Simulation summary

Crystal  Space group  Theory  E_f [eV atom⁻¹]
orthorhombic InCuSbSe4  #74  SevenNet-0 (machine-learned potential)  -0.30